r²SCAN+rVV10 run on Ge4SeS3 (space group P-1), C on Se's site, an ordered alloy (remark: this charge state isn't settled) finished: Bader charge on C for defect charge state q = 0 = -1.44 e, Bader charge on C for defect charge state q = -2 = -1.51 e
DFT-r2SCAN run on diffusion of the pair of substitutional P and a vacancy on Si sites along the (103)[010] symmetric tilt grain boundary in C11b WSi2 (remark: not checked against measurements) finished: point-defect segregation energy from bulk WSi2 (negative if exothermic) = -1.24 eV
LAK on r²SCAN geometries run on amorphous Ga-Zn-O with Ga:Zn = 2:1, O atom (bonded to 2 Ga and 2 Zn; to 2 Ga and 1 Zn without the defect; 3.01 Å from the defect) at an O vacancy (charge 0; the missing O was bonded to 2 Ga and 1 Zn; nearest metals Ga at 1.6 Å, Zn at 1.8 Å, Ga at 2.3 Å, Ga at 2.5 Å and Zn at 3.4 Å) (remark: such values missed their lab check; a learned potential made the glass) finished: NQCC C_Q for ¹⁷O = -2.50 MHz
HISS run on near-interfacial aluminum vacancy in the Al2O3/Al0.25Ga0.75N(0001) system, 4.1 Å into the Al0.25Ga0.75N from interface 2 (N-face (000-1) Al0.25Ga0.75N against Al2O3), site bonded to 4 N (remark: one site in one model; the same calculation in HSE06 missed its lab check) finished: U_eff (q = -1) = 0.54 eV, U_eff (q = -2) = 0.43 eV
transition-state theory on r²SCAN+rVV10 run on single Mo adatom on the Al(111) surface whose outermost layer is one-quarter Ag (remark: not checked against measurements; the adatom is metastable, as it's lower once it enters or rearranges the surface; functionals disagree on its spin; the added element's arrangement is assumed; the prefactor is assumed, and may be tenfold off) finished: atomic exchange rate per path, adatom with surface atom, at 25 °C = 0.77 s⁻¹, atomic exchange rate per path, adatom with surface atom, at 100 °C = 280 s⁻¹, atomic exchange rate per path, adatom with surface atom, at 250 °C = 220000 s⁻¹, atomic exchange rate per path, adatom with surface atom, at 400 °C = 9.2e+06 s⁻¹
PBE0-D3(BJ)/SMD//B3LYP-D4 run on wet-etch step in which aqueous F⁻ breaks the Zr-O bond of the ZrO2 cluster model Zr(OH)3-OZr(OH)3, 6 additional explicit H₂O, etchant at 1 mol L⁻¹, path starting with binding of the new group at the metal center (remark: this method missed its lab check; the change with temperature is unreliable; the metal has fewer neighbors than in many solids, so may react far more easily than its film; the metal may hold too few waters; ωB97M-V's barriers on metals are below measured ones; forms with a further bridge, which can be much lower, were left out) finished: log10 of the per-bond transition state theory rate in s⁻¹ at 80 °C in 1 M etchant = 5.8
ωB97M-V/SMD//B3LYP-D4 run on aqueous-phase oxidative attack of H2SO5 on the Ge–Ge bond of a GeH(GeH3)2-GeH3 cluster representing germanium, microsolvated by 3 additional waters, 1 M etchant with its components preassociated, oxidation in a single step (remark: this method missed its lab check; probably too high, as this functional overestimates saddles with a long O-O bond) finished: electronic energy of the transition state relative to the separated reactants (2 Ge-O bonds form, Ge-Ge breaks and O-O breaks) = 93.4 kJ/mol
ωB97M-V/SMD//B3LYP-D4 run on reaction of the F⁻ anion with the silicon nitride model compound Si(NH2)2(OH)-NHSiH3 to break the Si–N bond under aqueous conditions, A-type (associative) path, +1 explicit H2O, 1 M etchant (remark: this method missed its lab check; the change with temperature is unreliable; with so few waters the barrier may be far off; ωB97M-V's Si-N barriers are far below those from measured etch rates) finished: maximum Gibbs energy rise from the reactants or any minimum to a later transition state at 80 °C = 54.7 kJ mol⁻¹, log10 of the per-bond transition state theory rate in s⁻¹ at 80 °C in 1 M etchant = 4.8
r²SCAN ΔSCF on r²SCAN+rVV10 geometries run on aminated m-HfO2(001) surface with bridging NH2 and bridging OH coverages of 3.8 and 3.8 nm⁻², respectively, F atom (in F2N; bonded to N; F-N 1.44 Å) of reacted NF3 (split into F2N (on N) and F (on Hf)), adsorbate coverage of 0.95 per nm² (remark: not checked against measurements; the surface is metastable, as it has a lower form; other products may be lower; less sure, as electrons probably drifted into a level that the hole pulls down) finished: F 1s BE shift (reference: F attached to N in NF3 vapor) = -3.60 eV, F 1s BE shift due to final-state effects, referenced to F bound to N in NF3 vapor = -2.07 eV
ωB97M-V//ωB97X-D3(BJ) run on gas-phase dissociation Mg(NHMe)(NEtMe)⁺ → Mg(NHMe) + NEtMe⁺ (rearranged) (remark: not checked against measurements) finished: ΔE_diss(0 K) = 1.10 eV
binary-encounter-Bethe (BEB) theory on Hartree-Fock orbitals with an ωB97M-V threshold run on gaseous PCl2(hmds), name: (bis(trimethylsilyl)amino)dichlorophosphine (remark: this method missed its lab check) finished: maximum total electron-impact ionization cross section = 33.5 Å²
DFT-r2SCAN run on Nb-doped Σ13 (31-40)[0001] symmetric tilt grain boundary in hcp Ru, A = 0.83 nm² per solute (remark: only its sign was checked against measurements; the host has moments that may be an artifact) finished: effect of solute on work of separation, per solute atom, Rice-Wang (positive = cohesion-enhancing, negative = embrittling), without solute rearrangement to other surface sites = 0.42 eV, work of separation with solute minus that without, per area (solute not moved to another surface site after cleavage) = 0.08 J/m^2
r²SCAN on r²SCAN+rVV10 geometries run on bare β-Ga2O3(010), surface Ga atom (bonded to 3 O, and to Cl of the adsorbate; 0.2 Å below the adsorbate-free surface's top heavy atom) beside intact adsorbed SiMe3Cl, coverage 0.73 per nm² (remark: the surface is metastable, as it has a lower form; at best metastable, as a reacted form is lower) finished: Bader atomic charge q(Ga) in the electronic ground state = 1.82 e, Ga Bader charge (core-hole state, incl. hole charge) = 2.18 e
rev-vdW-DF2 run on the reaction acac* + H2O* → Hacac* + OH* on Rh(100), Hacac: acetylacetone (enol), acac: acetylacetonate (remark: not checked against measurements) finished: ΔE_rxn (species adsorbed separately) = -0.34 eV
rev-vdW-DF2 run on In/β-Mo2N(001) (single adatom, clean surface) (remark: the same calculation in r2SCAN+rVV10 missed its lab check on barriers) finished: adatom migration barrier for hopping in the most favorable direction = 0.516 eV
r²SCAN with a full core hole run on amorphous phase of In-Ga-Zn-O with 2:3:1 cation stoichiometry, O atom (neighbours Ga at 1.87 Å (which has 4 O), Ga at 1.93 Å (4 O), Ga at 1.94 Å (5 O); 2.69 Å from the defect) at an O vacancy (charge +2; the missing O was bonded to 1 In, 2 Ga and 1 Zn; nearest metals Zn at 2.2 Å, Ga at 2.3 Å, Ga at 2.3 Å, In at 2.5 Å and Ga at 3.3 Å), convolved with a 1 eV broadening function, energies calibrated on the observed peak of ZnO (remark: not checked against measurements; a learned potential made the glass; includes a lasting rearrangement of the glass) finished: absolute height of the 1st of 2 peaks in the oxygen K-edge absorption spectrum = 1.28 Mb, O K-edge XAS peak cross-section (peak 2 of 2) = 1.02 Mb
DFT-HSE06 run on wurtzite ZnO (space group P63mc), S on O's site next to interstitial Zn, in its lowest form at each charge (remark: not checked against measurements) finished: defect relaxation volume in charge state +2 at EF = E_VBM = 26.8 Å³, relaxation volume of the defect with charge +2, electron chemical potential at the CBM = 32.0 Å³, dE_f/dε_∥ ((001) biaxial strain, tension positive, charge state +2, EF = E_VBM) = -283 meV/%, strain derivative of the defect formation energy for uniaxial stress along [100] (tensile strain positive), charge state +2, EF at the VBM, minimum over defect orientations = -81 meV/%, formation energy change per unit tensile strain under [100] uniaxial stress, highest value over orientations, q = +2, EF at the valence band maximum = -78 meV/%
LAK on r²SCAN geometries run on amorphous In-Ga-O with In:Ga = 1:5, nearest metal to an H on metal at an O vacancy holding two H (charge +2) (remark: such values missed their lab check; a learned potential made the glass; some sites include a lasting rearrangement of the glass) finished: average magnitude of C_Q(⁷¹Ga) over 9 such Ga sites = 20.8 MHz, magnitude of the weakest ⁷¹Ga NMR quadrupolar coupling C_Q among 9 such Ga sites = 6.8 MHz, maximum magnitude of C_Q(⁷¹Ga) over 9 such Ga sites = 39.8 MHz, 1σ spread in the absolute ⁷¹Ga quadrupole coupling constant C_Q across 9 sites where the atom is Ga = 9.8 MHz, ⁷¹Ga mean absolute C_Q over 4 sites bonded to 3 O and 1 H = 14.7 MHz, ⁷¹Ga mean absolute C_Q over 5 sites bonded to 4 O and 1 H = 25.7 MHz
DFT-r2SCAN run on TiSi2 (space group Cmcm), K in solid solution, chemical potentials bounded by the elemental phases or spontaneous vacancy formation, competing compounds not considered (remark: this method missed its lab check) finished: equilibrium activation energy for diffusion by the Si vacancy mechanism, relative to its most stable site (Ti-rich limit) = 0.39 eV, equilibrium Ea for Si-vacancy-assisted diffusion from the ground-state site, Si-rich = 1.89 eV
PBEsol ΔSCF on HSE06 geometries run on amorphous SiO2 on amorphous InGaZnO4, O atom (bonded to 1 Si at 1.69 Å, 1 Ga at 1.87 Å and 1 In at 2.33 Å; 3.0 Å from the defect's centre; 0.1 Å into the amorphous InGaZnO4 from the interface) at an O vacancy with added S (charge 0; 1.5 Å into the amorphous InGaZnO4 from the interface) in a stack (remark: atoms' shifts narrowly missed their lab check; one small model of the interface) finished: O 1s binding energy shift with respect to the same atom without the defect = -0.22 eV, O 1s core-level shift in the initial-state approximation, with respect to the same atom in the absence of the defect = -0.21 eV, final-state relaxation contribution to the O 1s BE shift vs. the same atom with no defect = -0.01 eV
PBE0-D3(BJ) on r²SCAN+rVV10 geometries run on a-SiOCN containing 11 at.% H (Si40O40N18C10H14 cell), reaction Si-O + HBr → Si-Br + H-O of one molecule with one Si-O bond, on average for 3 bonds taken as representative (remark: barely checked against measurements; the glass is a bond-switching model; probably about 0.2 eV too low, to judge by coupled cluster on molecules; many such bonds gave no path; at some sites the attacked bond doesn't fully break; at some sites the search may have missed a lower form; at some sites a higher saddle may lie on the way) finished: TS energy (relative to the isolated molecule and bare glass) = 1.99 eV, transition-state energy above the molecule's lowest state beside the bond = 2.11 eV
rev-vdW-DF2 run on hydroxylated bixbyite Y2O3(111) slab carrying 3.1 bridge-bonded OH per nm², band of the symmetric Mo-O stretch of O bonded to Mo and Y (one mode per cell) at the reacting site after the step O-H* + MoO2Cl2 → O-MoO2Cl* + HCl, in-plane cell area of 1.9 nm² (remark: such values missed their lab check in r2SCAN+rVV10; the product may have lower forms) finished: harmonic vibrational wavenumber ν̃ = 938 1/cm
r²SCAN molecular dynamics run on Sb2Te3, primary Te recoil, tetradymite-type (R-3m), 3-fold Sb coordination of the PKA, 140 atoms, 0 K, r2SCAN+rVV10 lattice constants, PKA launched ~3° from the bond vector to one neighbour, 3° from the nearest PKA→neighbour bond vector, polar angle 53° from c, passing 0.2 Å from the Sb atom 3.0 Å along its path (remark: not checked against measurements; may depend on the cell's size, as an interstitial ended nearer an image of its vacancy; a replacement chain ran right across the periodic cell, so a large crystal's damage may differ; from the kinematics of one head-on collision with a free atom) finished: lowest H ion impact energy that can deliver the threshold recoil for any residual damage = 1100 eV, lowest He ion impact energy that can deliver the threshold recoil for any residual damage = 290 eV, lowest B ion impact energy that can deliver the threshold recoil for any residual damage = 119 eV, lowest F ion impact energy that can deliver the threshold recoil for any residual damage = 75.8 eV, lowest Ar ion impact energy that can deliver the threshold recoil for any residual damage = 47.1 eV, lowest As ion impact energy that can deliver the threshold recoil for any residual damage = 36.7 eV
rev-vdW-DF2 run on Zr(CH3)I3 adsorbed on Al-terminated D023-ZrAl3(110) finished: adsorbate Zr–H bond length = 2.28 Å, longest Zr-I bond length in the adsorbate = 2.97 Å
DFT-HSE06 run on alpha-Al2O3 (space group R-3c), interstitial Ag, in its lowest form at each charge (remark: the same atoms are lower as another defect; the supercell may bias an open shell's anisotropy; not checked against measurements) finished: (+3/+2) charge transition level above the VBM at -1.5% hydrostatic volume change = 0.980 eV, (+3/+2) charge transition level above the VBM at +1.5% hydrostatic volume change = 1.064 eV, (+3/+2) charge transition level above the VBM at -2% biaxial strain in the (001) plane = 0.915 eV, (+3/+2) charge transition level above the VBM at +2% biaxial strain in the (001) plane = 0.908 eV, ε(+3/+2) − E_VBM for the lowest-energy orientation under [100] uniaxial stress at -1% strain = 0.988 eV, ε(+3/+2) − E_VBM for the lowest-energy orientation under [100] uniaxial stress at +1% strain = 0.977 eV
RPBE ΔSCF on r²SCAN+rVV10 geometries run on adsorbate-free Cu (111) facet, C atom (bonded to 3 H and In; one of 2 alike) of intact adsorbed (3-dimethylaminopropyl)dimethylindium, adsorbate coverage of 1.14 per nm² (remark: not checked against measurements; partly dissociated, with a bond stretched by over 18%; at best metastable, as a reacted form is lower) finished: core-level C 1s binding-energy shift (relative to C bonded to 3 H and In in gaseous InMe2(dmp), after adding the adsorbate-free surface's work function) = -1.31 eV
optB88-vdW//rev-vdW-DF2 run on CCHC adsorbed on the Ir(211) surface precovered with 5.5 × 10^14 O atoms/cm², in-plane cell area 1.09 nm² (remark: the same calculation in rev-vdW-DF2 missed its lab check on clean surfaces) finished: formation energy with CH4(g) and H2(g) as reference states = 4.12 eV, change in adsorbate binding energy from the clean surface (positive = weakened, negative = strengthened) = 0.75 eV
DFT-HSE06 run on Si(001)/SiO2/Hf0.5Zr0.5O2 stack, O atom (bonded to 2 Si at 1.64 to 1.67 Å with an angle of 141°; 3.4 Å from the defect's centre; 1.0 Å into the amorphous SiO2 from the Si/SiO2 interface at the channel's upper face) at a Si dangling bond (backed by three Si) (charge 0; spin moment 1 μB; 0.6 Å into the Si from the Si/SiO2 interface at the channel's upper face) in a stack (remark: one small model of the interface) finished: ground-state intrinsic atomic orbital (IAO) charge on the oxygen atom = -0.90 e
DFT-HSE06 run on hexagonal La2O3 (space group P-3m1), defect pair of an O monovacancy and Hf replacing La, charge 0, spin 1/2, on the O site with 4 La at a mean 2.39 Å, about Cs symmetry, nucleus: La with 6 O at 2.37 to 2.79 Å, with the most spin, mean of 2 alike (remark: this charge is never the stable one) finished: net unpaired spin inside the atomic Voronoi polyhedron = 0.133 electrons, s contribution to the site's PAW-sphere spin magnetisation = 0.001 electrons, p-orbital spin population in the atom's PAW sphere = 0.005 electrons, d-orbital spin population in the atom's PAW sphere = 0.048 electrons, Nf↑ − Nf↓ in the atom's PAW sphere = 0.008 electrons
HSE06 on r²SCAN geometries run on amorphous phase of In-Ga-Zn-O with 1:2:1 cation stoichiometry, O atom (bonded to 2 In and 2 Zn; 3.44 Å from the defect) at interstitial H (charge -1; as H on metal; nearest metals In at 1.7 Å, Ga at 2.5 Å, Ga at 3.1 Å, Ga at 3.1 Å and In at 3.2 Å) (remark: such values missed their lab check; a learned potential made the glass; usually not the lowest form at this charge) finished: NQCC C_Q for ¹⁷O = 1.79 MHz
RPBE//r²SCAN+rVV10 run on NH2/H-terminated GaN(10-10) (one NH2 per surface Ga, one H per surface N), reaction N-H* + WF6 → N-WF5* + HF (first ligand exchange), in-plane supercell area of 0.99 nm² (remark: r2SCAN+rVV10 missed its lab check on barriers; other bonds change too) finished: barrier height ΔE‡ referenced to the adsorbed reactant state = 0.78 eV, transition-state energy relative to the separated reactants = 0.72 eV, reverse barrier from the adsorbed products = 1.07 eV
transition-state theory with Eckart tunneling on PW6B95-D3(BJ)//ωB97X-D3(BJ) run on the gas-phase reaction Mo((CH3)3CN)2(N(CH3)2)2 + SiH3OH → Mo((CH3)3CN)2(N(CH3)2)(OSiH3) + HN(CH3)2, second reactant: a molecular model of a lone silanol, in its smallest model; surface modeled: silica (remark: not checked against measurements; overstated, as the saddle lies below the reactants) finished: log10 of the high-pressure-limit rate constant (cm³ molecule⁻¹ s⁻¹) at 100 °C = -15.1, log10 of the high-pressure-limit rate constant (cm³ molecule⁻¹ s⁻¹) at 200 °C = -15.4, log10 of the high-pressure-limit rate constant (cm³ molecule⁻¹ s⁻¹) at 300 °C = -15.5, log10 of the high-pressure-limit rate constant (cm³ molecule⁻¹ s⁻¹) at 400 °C = -15.5